Calculated properties

| Formula | System | Method | d_min(Cl_ads···H_surf), nonbonded [Å] | Largest adsorption-induced change in B-Cl bond length [Å] |
|---|---|---|---|---|
| BCl₃ on the fully C–H terminated 4H-SiC(0001̄) surface | molecularly adsorbed at 1.02 per nm² | r2SCAN+rVV10 | 3.05 | 0.001 |